Simulation summary

| Compound | Space group | System | Functional | Surface energy per unit area [J/m²] |
|---|---|---|---|---|
| GeSe (germanium selenide) | No. 63 | (010)-oriented surface | r2SCAN+D4 | 0.1 |